Na2RuOsO6 [R-3] | r2SCAN meta-GGA | magnetic moment: 0.00 μB/atom
LiSrFeF6 [P21/c] | r2SCAN+U (remark: the magnetic order is undecided) | magnetic moment: 0.00 μB/atom
β-cobalt oxyhydroxide | r2SCAN+U | modulus of elasticity in shear: 79 GPa | Young's modulus of elasticity: 214 GPa
Ni2PdBe2 [P4/mmm] | r2SCAN meta-GGA | maximum local magnetic moment: 0.69 μB | magnetization: 0.00 T | abs(P(EF)): 0.0 % | min(E_non-FM) − EFM: -9.3 meV per magnetic atom
EuIrGaSn [C2/m] | DFT-LDA | magnetic moment: 1.71 μB/atom
K3Ni6Ge2P4 [Cm] | r2SCAN meta-GGA | mass per unit volume: 4.15 g cm⁻³ | crystal binding energy relative to isolated atoms: 3.93 eV per atom | electronic density of states at the Fermi level N(EF): 0.304 per eV per atom
NbFe6Ge6 [P6/mmm] | r2SCAN meta-GGA | computed E_gap: 0.00 eV
TaV2W2 [I4/mmm] | r2SCAN meta-GGA | mass per unit volume: 14.18 g cm⁻³ | crystal binding energy relative to isolated atoms: 6.69 eV per atom | electronic density of states at the Fermi level N(EF): 0.88 per eV per atom
double perovskite YNMO | r2SCAN meta-GGA | mass per unit volume: 5.97 g cm⁻³ | energy relative to the most stable decomposition products: -41 meV atom⁻¹ | crystal binding energy relative to isolated atoms: 6.18 eV per atom
CsAu [P42/nmc] | r2SCAN meta-GGA | mass per unit volume: 6.77 g cm⁻³ | crystal binding energy relative to isolated atoms: 2.38 eV per atom; vs measured: CsAu (CsCl type, Pm-3m): density 7.065 g/cm³
Sc4N2S3 [C2/m] | r2SCAN meta-GGA | average volume per atom: 17.4 A^3/atom
LuGaO3 [P63/mmc] | r2SCAN meta-GGA | computed E_gap: 3.01 eV